Calculated properties

B1WC run on Cu2MgGeTe4 in I-4 (remark: doubtful) finished: calculated minimum direct band gap = 0.822 eV
SCAN+rVV10 run on HfTe5 in Cmcm finished: E_f = -0.47 eV per atom
rigid-ion Morse (force field) run on K2NiF4-type Ca2GeO4 in I4/mmm, ε_biax = +0.75% in the (001) plane finished: elastic strain energy = 1.022 meV atom⁻¹, mean biaxial stress (tension positive) = 1.826 GPa
PBEsol run on Cu4As6N12O in I-43m, at a pressure of 9 GPa finished: total magnetic moment per atom = 0.04 μB/atom